hybrid DFT (HSE06) run on α-Al2O3 in R-3c, Na on Al's site, charge +1, spin 3/2, about C3 symmetry, nucleus: Al with 6 O at 1.81 to 2.03 Å, 1.88 Å from the atom with the most spin, mean of 3 alike (remark: the ground state is unsure; the isotropic part lacks core polarization) finished: isotropic hyperfine parameter a for ²⁷Al = -9.23 MHz, axial part b of the aluminum-27 hyperfine interaction (A∥ = A_iso + 2b) = 0.36 MHz
PBEsol on HSE06 geometries run on aluminum nitride (AlN), complex formed by a B-for-Al substitution and an O-for-N substitution, charge 0, spin 1/2, about Cs symmetry, nucleus: Al with 4 N at 1.87 to 1.92 Å, 3.09 Å from the atom with the most spin, mean of 2 alike (remark: the isotropic part lacks core polarization) finished: isotropic hyperfine parameter a for ²⁷Al = 19.1 MHz, axial part b of the aluminum-27 hyperfine interaction (A∥ = A_iso + 2b) = 1.14 MHz